Simulation summary

Calculations on Hf3Nb3C4 in P3m1 (at 8 GPa) with r2SCAN meta-GGA yield an average volume per atom of 14 Å³/atom.

Calculations on InO3Sc in No. 156 with LAK (remark: doubtful) yield an orientationally averaged effective hole mass (harmonic average) of 1.126 m₀.